DFT results

## copper zinc oxide CuZnO₂ (P3m1, #156)
DFT (PBE) results
density of electronic states g(E) within roughly 0.2 eV on either side of the Fermi level: 0.625 states/eV per atom
avg. Fermi velocity vF: 2.258 10⁵ m/s

## Ba2FeTaO6 (P4/mmm), -1% biaxial strain in the (001) plane
vdW-DF-cx results
remark: not the ground state
density of electronic states g(E) within roughly 0.2 eV on either side of the Fermi level: 0.232 states/eV per atom
spin polarisation of the electronic states near the Fermi level: -56.28 %
maximum local spin moment: 3.453 μB

## TiBiMn2O6 (R3)
DFT (r2SCAN) results
density of electronic states g(E) within roughly 0.2 eV on either side of the Fermi level: 0.403 states/eV per atom
spin polarisation of the electronic states near the Fermi level: -100 %
maximum local spin moment: 4.389 μB

## niobium(IV) sulfide (NbS₂) (P-3m1, #164), under biaxial strain of +3% in the (0001) plane
GFN1-xTB (tight binding) results
density of electronic states g(E) within roughly 0.2 eV on either side of the Fermi level: 1.252 states/eV per atom
avg. Fermi velocity vF: 1.719 10⁵ m/s
mean biaxial stress (tension positive): 3.292 GPa

## Zr2CO (P4/mmm)
revPBE results
density of electronic states g(E) within roughly 0.2 eV on either side of the Fermi level: 0.361 states/eV per atom
avg. Fermi velocity vF: 7.461 10⁵ m/s

## cubic perovskite SrCoO3 (Pm-3m), +1% biaxial strain in the (001) plane, other dimensions held
RPBE results
density of electronic states g(E) within roughly 0.2 eV on either side of the Fermi level: 0.707 states/eV per atom
spin polarisation of the electronic states near the Fermi level: -75.48 %
maximum local spin moment: 1.777 μB
measured: SrCoO3 (cubic perovskite, Pm-3m): ordered moment 2.5 μB (single crystal, for Co, high-pressure synthesis)

## platinum nickel silicide PtNiSi₂ (Pmn2₁, #31)
LAK results
density of electronic states g(E) within roughly 0.2 eV on either side of the Fermi level: 0.270 states/eV per atom

## α-elemental tin, under biaxial strain of -0.5% in the (001) plane
PBE+D3(BJ) results
density of electronic states g(E) within roughly 0.2 eV on either side of the Fermi level: 0.062 states/eV per atom
E_strain: 0.310 meV per atom
mean biaxial stress (tension positive): -0.289 GPa